First-principles data

Compound  Symmetry  Method  Incompressibility [GPa]
Mg2ScPd2  C2/m  PET-MAD-S 1.6 (machine-learned potential)  80
La2AsTe  R-3m  HSE06  64
Cs4H4TeS3  Cm  r²SCAN  13
TiRuGe  P-6m2  PBEsol  192